Simulation summary

## B2 PdCu (space group Pm-3m), Re substituting for Cu, 1 in 16
MACE-MPA-0 (machine-learned potential) results
substitutional energy: 1.02 eV

## (110)-oriented AgCuSn surface (space group F4̄3m), 6.4 Å thin film
HSE results
remark: doubtful
density of states within about 0.2 eV of the Fermi energy: 0.380 states/eV per atom

## (100)-oriented AgSn surface (space group I4/m), 10.6 Å thin film
GGA-PBEsol results
density of states within about 0.2 eV of the Fermi energy: 0.436 states/eV per atom

## TiIrAl2, (100) film, about 8 Å thick
HSE results
calculated E_gap: 0.00 eV

## HfPt₉Sn₂ (space group P4/mmm), Au_Pt (site 3 of 4), 1 out of 36
r²SCAN results
substitutional energy: 0.70 eV

## C₂Ti₃V (space group P6₃/mmc)
LDA results
remark: doubtful: the cell's symmetry or starting geometry may have kept it from a lower structure
density of states within about 0.4 eV of the Fermi energy: 0.758 states/eV per atom

## BaSrLaO3 (space group C2/c)
TM results
remark: doubtful: it includes the strain energy of another functional's geometry
formation enthalpy: -2.81 eV atom⁻¹

## CSbTi₆ (space group R3̄), Ge_Sb, 1 out of 4
r²SCAN results
a-axis lattice constant: 7.968 Å
c-axis lattice parameter: 7.007 Å
mean distance between the dopant and its 12 nearest neighbours: 2.889 Å
change in average atomic volume: -1.113 %

## SbTi₅ (space group Cmmm)
PET-OMat-S (machine-learned potential) results
formation enthalpy: -0.23 eV atom⁻¹

## (100)-oriented Ag₇Au₄Sb surface (space group C2/m), 13.0 Å thin film
GGA-PBEsol results
work function: 4.52 eV

## pyrite-type GeN2 (space group Pa-3), Au substituting for Ge, 1 in 8
GGA-PBEsol results
remark: doubtful
substitutional energy: 4.00 eV

## Cd₂S₃Zn (space group P6₃mc)
HSE results
calculated largest energy gap near the Fermi level: 2.369 eV
calculated highest occupied to lowest unoccupied eigenvalue gap: 2.369 eV

## K4Au2PSb (space group Amm2)
HSE results
a-axis lattice constant: 6.543 Å
lattice parameter b: 10.24 Å
c-axis lattice parameter: 7.611 Å
theoretical density: 4.579 g cm⁻³
average distance from each atom to its closest neighbor: 2.935 Å
mean interatomic distance between antimony and its 2 nearest neighbouring atoms: 2.664 Å

## Al₂Ni₃Sr (space group P6/mmm), Zn_Al, 1 out of 12
r2SCAN+SOC results
substitutional energy: 0.63 eV

## Ca₂Pt₄Sn₃Zn (space group P4̄m2), neutral V_Sn (5-fold site), 30-atom supercell, referenced to the pure elements
GGA-PBEsol results
energy of formation: 2.14 eV

## CoGe₂Ni₃Si₂ (space group Amm2), Pt_Co, 1 out of 4
HSE results
substitutional energy: -1.02 eV

## (110)-oriented CoMn₄Ti₅ surface (space group P4/mmm), 4.2 Å thin film
PBEsol+DMFT results
largest paramagnetic-state d-shell local moment at long times: 2.140 Bohr magnetons
largest instantaneous d-electron local moment: 2.830 Bohr magnetons
effective mass enhancement: 2.838

## zinc-blende SZn (space group F4̄3m), Cr_Zn, 1 out of 16
r²SCAN results
a-axis lattice constant: 5.399 Å
mean distance between the dopant and its 4 nearest neighbours: 2.385 Å
change in average atomic volume: 0.553 %

## TaNi5 (space group Cmmm), (100) surface, 7.2 Å film
vdW-DF3-opt1 results
remark: doubtful: it includes the strain energy of another functional's geometry
surface formation energy: 2.82 J/m^2

## TiCr2 (space group Fd-3m), Y substituting for Cr, 1 in 16
GGA-PBEsol results
substitutional energy: 3.64 eV

## NaO4I (space group C2/c), (001) surface, 11.7 Å film
revTPSS results
calculated E_gap: 2.50 eV

## CoNaNi₂O₆ (space group C2/m), Cl_O (site 1 of 2), 1 out of 30
HSE results
substitutional energy: 0.73 eV

## Ag₃S₂SbSe₂ (space group C2), Te_S, 1 out of 8
MS-PBEl results
remark: doubtful: it includes the strain energy of another functional's geometry
substitutional energy: 0.12 eV

## CuRu₂Sc₈Zn (space group I4/mmm)
r²SCAN results
theoretical density: 4.717 g cm⁻³
average distance from each atom to its closest neighbor: 2.783 Å
a-axis lattice constant: 4.590 Å
c-axis lattice parameter: 23.08 Å
mean interatomic distance between zinc and its 8 nearest neighbouring atoms: 2.817 Å
mean interatomic distance between copper and its 8 nearest neighbouring atoms: 2.817 Å

## Co₂GeMn (space group Fm3̄m), Li_Co, 1 out of 16
PBEsol+DMFT results
largest paramagnetic-state d-shell local moment at long times: 3.375 Bohr magnetons
largest instantaneous d-electron local moment: 3.554 Bohr magnetons

## SrGd2O4 (space group Fd-3m), K substituting for Sr, 1 in 4
GGA-PBEsol results
substitutional energy: 4.16 eV

## MgAu2AgAl2 (space group P-3m1), (10-10) surface, 7.8 Å film
GGA-PBEsol results
work function: 4.52 eV

## Pt₉Sc₂Zn (space group P4/mmm), neutral Hᵢ, supercell of 24 atoms
LDA results
density of states within about 0.4 eV of the Fermi energy: 0.623 states/eV per atom

## Al₃As₄In₂P (space group Cm)
rev-vdW-DF2 results
remark: doubtful: it includes the strain energy of another functional's geometry
formation enthalpy: -0.38 eV atom⁻¹

## NaLi3Mn2Br4Cl4 (space group Pm)
HLE16 results
magnetic moment: 0.71 μB/atom

## Cu5Al4 (space group I4/mmm), (110) surface, 5.6 Å film
r2SCAN+rVV10 results
calculated E_gap: 0.00 eV

## AlO₄W (space group Cmmm)
HSE results
remark: doubtful: it includes the strain energy of another functional's geometry
formation enthalpy: -2.46 eV atom⁻¹